First-principles data

With HSE06, we obtain for Hf2ZrN (Cmmm) (+2.4% uniaxial strain along [010], other dimensions held) a lowest zone-centre optic mode frequency (negative when imaginary) of 98.50 1/cm. Calculations on Y2H2SeS3 (Pm) with rVV10 yield a lowest zone-centre optic mode frequency (negative when imaginary) of 60.64 1/cm.